crystal	symmetry	case	method	remark	enthalpy of formation [eV atom⁻¹]	measured
LiCd2GaS4	I-42m	-	DFT (PBEsol)	-	-0.84	-
SnLiRbBr3Cl3	P1, #1	-	hybrid DFT (HSE06)	-	-1.38	-
PtZrGe	Pnma, #62	-	rVV10	doubtful: it includes the strain energy of another functional's geometry	-0.89	-
strontium gallate (SrGa2O4)	Fd-3m, #227	-	r²SCAN+D3(BJ)-ATM	-	-2.26	-
BiSb3S3Te3	Pm	-	rVV10	-	-0.24	-
SnFe8Ta3	R3m, #160	-	DFT (PBEsol)	-	-0.20	-
Ag4Au	I4/mmm, #139	-	PET-OMat-S (machine-learned potential)	-	-0.03	-
Sn3AuSb	P2_1/c, #14	-	PET-OMat-S (machine-learned potential)	-	-0.02	-
HgAsP	R3m, #160	-	DFT (r2SCAN)	-	0.04	-
HAlSeO5	C2/c, #15	-	SevenNet-0+D3(BJ) (machine-learned potential)	-	-1.52	-
Pb4S3Te	Fmmm, #69	-	PET-OMat-S (machine-learned potential)	-	-0.48	-
SiCN2	Pmn2_1, #31	-	DFT-LDA	doubtful: it includes the strain energy of another functional's geometry	-0.34	-
SrNiSnPb2	I4mm	-	r²SCAN+rVV10	doubtful: it includes the strain energy of another functional's geometry	-0.35	-
Zn4CdSeTe4	Imm2, #44	-	DFT (PBEsol)	-	-0.44	-
Cu2MoSe4	I-42m	sheet, 1 layer	DFT (r2SCAN)	doubtful: it includes the strain energy of another functional's geometry	-0.40	-
Al2MoNb3C2	P3m1, #156	-	DFT (PBEsol)	-	-0.50	-
MoV3B4	Pm, #6	-	optB88-vdW	doubtful: it includes the strain energy of another functional's geometry	-0.73	-
MoYN3	Pmc2_1, #26	-	r²SCAN+D3(BJ)	-	-1.13	-
Au2RhSr8	C2/m, #12	-	BEEF-vdW	-	-0.40	-
Ni3Co3V	P6_3/m, #176	-	DFT (r2SCAN)	doubtful	-0.09	-
LuAg4	I4/m	-	PET-OMat-S (machine-learned potential)	-	-0.24	-
Ru5W	P-62m, #189	-	MACE-MPA-0 (machine-learned potential)	-	-0.03	-
brownmillerite C2A	-	-	SevenNet-0 (machine-learned potential)	-	-3.07	Ca2Al2O5 (phase not stated): formation enthalpy -707 kcal/mol (298 K)
CuCo2Zr2	P4/mbm, #127	-	PET-OMat-S (machine-learned potential)	-	-0.25	-